When trigonal Hf2NbS3Te3 (#156) (under biaxial strain of -3% in the (0001) plane) is calculated with LDA, the density of states within about 0.2 eV of the Fermi level is 0.519 states/eV per atom.

When tetragonal Ti5TaSb2 (#115) (ε = +2% along [001], all other strain components zero) is calculated with MS2 (remark: doubtful: the average over energy may be far from the value at the Fermi level itself, and can even change the other way), the density of states within about 0.2 eV of the Fermi level is 1.543 states/eV per atom.

When tetragonal ordered Hf0.2Ti0.8N (#139) (uniaxial strain ε = +2.25% along [110]) is calculated with r²SCAN, the density of states within about 0.2 eV of the Fermi level is 0.423 states/eV per atom, the energy relative to the unstrained cell is 7.828 meV/atom and the uniaxial stress, positive in tension is 10.63 GPa.

When orthorhombic SrRhCoSnSi (#44) is calculated with TM, the density of states within about 0.2 eV of the Fermi level is 0.392 states/eV per atom.

When tetragonal Mg4In3Sn (#123) is calculated with AM05 (remark: doubtful), the density of states within about 0.2 eV of the Fermi level is 0.413 states/eV per atom.

When tetragonal CrCo2Ge (#123) is calculated with PBEsol, the density of states within about 0.2 eV of the Fermi level is 0.501 states/eV per atom, the mean Fermi velocity is 2.429 10⁵ m/s, the spin polarisation near the Fermi level is 89.85 % and the largest spin moment on one atom is 2.065 μB.

When monoclinic NbPtS4 (#10) is calculated with rev-vdW-DF2, the density of states within about 0.2 eV of the Fermi level is 0.597 states/eV per atom.

We ran WC on rhombohedral NiHf (#166) and found that its density of states within about 0.2 eV of the Fermi level is 0.667 states/eV per atom and its mean Fermi velocity is 4.582 10⁵ m/s.

We ran r²SCAN on hexagonal Hf4C2AsS (#187) (uniaxial strain ε = +0.5% along [0001]) and found that its density of states within about 0.2 eV of the Fermi level is 0.322 states/eV per atom, its energy relative to the unstrained cell is 0.368 meV/atom and its uniaxial stress, positive in tension is 1.344 GPa.

We ran mBEEF on tetragonal CdTaNi2 (#123) and found that its density of states within about 0.2 eV of the Fermi level is 0.439 states/eV per atom and its mean Fermi velocity is 4.571 10⁵ m/s.

We ran r2SCAN+D3(BJ) on SiCAs2 (Pmn21) and found that its density of states within about 0.2 eV of the Fermi level is 0.051 states/eV per atom.

We ran HSE06 on TaB (Pnma) and found that its density of states within about 0.2 eV of the Fermi level is 0.154 states/eV per atom, its shear modulus (Hill average) is 235.9 GPa, its Young's modulus (Hill average) is 563.5 GPa, its Poisson's ratio (Hill average) is 0.194, its longitudinal speed of sound in a polycrystal is 6.613 km/s and its transverse speed of sound in a polycrystal is 4.074 km/s.

We ran r²SCAN on WRu5Al4 (P4/mmm) and found that its density of states within about 0.2 eV of the Fermi level is 0.705 states/eV per atom.

When Ti2WCu6 (P6/mmm) (at 4.5 GPa) is calculated with PBEsol, the density of states within about 0.2 eV of the Fermi level is 0.350 states/eV per atom.

When hexagonal TiMoS4 (#187) is calculated with rev-vdW-DF2, the density of states within about 0.2 eV of the Fermi level is 0.279 states/eV per atom.

When IrAg2CuAl4 (P3m1) is calculated with PBEsol, the density of states within about 0.2 eV of the Fermi level is 0.224 states/eV per atom.

We ran r²SCAN on Ni4Cu3 (I4/mmm) (+1.5% biaxial strain in the (001) plane) and found that its density of states within about 0.2 eV of the Fermi level is 0.925 states/eV per atom, its spin polarisation near the Fermi level is -63.41 %, its largest spin moment on one atom is 0.678 μB, its energy relative to the unstrained cell is 2.506 meV/atom and its mean in-plane stress, positive in tension is 2.448 GPa.

We ran r²SCAN on orthorhombic TiNi2Si6 (#71) (under biaxial strain of -2% in the (010) plane) and found that its density of states within about 0.2 eV of the Fermi level is 0.365 states/eV per atom, its energy relative to the unstrained cell is 7.761 meV/atom and its mean in-plane stress, positive in tension is -4.733 GPa.

When SrCaCo4C4 (I422) is calculated with r2SCAN+rVV10, the density of states within about 0.2 eV of the Fermi level is 0.520 states/eV per atom.

We ran PBEsol on tetragonal Pd2Co3Pt2Ni (#119) (under biaxial strain of -1.5% in the (100) plane) (remark: doubtful: the cells may differ in a second way, such as a distortion that only some of them made, so their differences needn't come from the stated change) and found that its density of states within about 0.2 eV of the Fermi level is 1.176 states/eV per atom.

We ran optB88-vdW on ScTe (P63/mmc) (-0.75% biaxial strain in the (10-10) plane) and found that its density of states within about 0.2 eV of the Fermi level is 0.621 states/eV per atom, its energy relative to the unstrained cell is 0.824 meV/atom and its mean in-plane stress, positive in tension is -0.772 GPa.

We ran PBEsol on rhombohedral VAl2Mo2C5 (#160) and found that its density of states within about 0.2 eV of the Fermi level is 0.402 states/eV per atom.

We ran PBEsol on NiCu2Al4 (Cmmm) (on the lattice of IrCu2Al4) and found that its density of states within about 0.2 eV of the Fermi level is 0.203 states/eV per atom, its shear modulus (Hill average) is 67.78 GPa, its Young's modulus (Hill average) is 167.5 GPa, its Poisson's ratio (Hill average) is 0.235, its longitudinal speed of sound in a polycrystal is 6.332 km/s and its transverse speed of sound in a polycrystal is 3.725 km/s.

We ran r²SCAN on CoCuAl2 (I4/mmm) (+2% uniaxial strain along [110]) and found that its density of states within about 0.2 eV of the Fermi level is 0.469 states/eV per atom, its energy relative to the unstrained cell is 1.857 meV/atom and its uniaxial stress, positive in tension is 2.238 GPa.

We ran HSE06 on VSi (Fm-3m) and found that its density of states within about 0.2 eV of the Fermi level is 0.707 states/eV per atom and its mean Fermi velocity is 5.213 10⁵ m/s.

Experimentally, MnO (phase not stated) has an ordered moment of 4.58 μB (for Mn, type-II antiferromagnetic phase). When hexagonal manganese(II) oxide (#186) is calculated with r²SCAN, the density of states within about 0.2 eV of the Fermi level is 0.056 states/eV per atom, the spin polarisation near the Fermi level is 100 % and the largest spin moment on one atom is 4.498 μB.

We ran MGGAC on tetragonal Pd2CuIn (#123) and found that its density of states within about 0.2 eV of the Fermi level is 0.218 states/eV per atom.

When PdIn2F5 (P4/mmm) (-1% biaxial strain in the (001) plane) is calculated with AM05, the density of states within about 0.2 eV of the Fermi level is 0.073 states/eV per atom.

When Al5NAs2Sb2 (Cm) is calculated with PBEsol, the density of states within about 0.2 eV of the Fermi level is 0.091 states/eV per atom.

We ran WC on trigonal FeCoSi (#156) and found that its density of states within about 0.2 eV of the Fermi level is 0.678 states/eV per atom, its spin polarisation near the Fermi level is -21.60 % and its largest spin moment on one atom is 2.564 μB.

When orthorhombic CaYPt2Ga (#44) is calculated with WC, the density of states within about 0.2 eV of the Fermi level is 0.649 states/eV per atom.

When Hf4Ti2SiGe3 (Amm2) (+2.4% uniaxial strain along [100]) is calculated with r²SCAN, the density of states within about 0.2 eV of the Fermi level is 0.774 states/eV per atom, the energy relative to the unstrained cell is 5.861 meV/atom and the uniaxial stress, positive in tension is 4.246 GPa.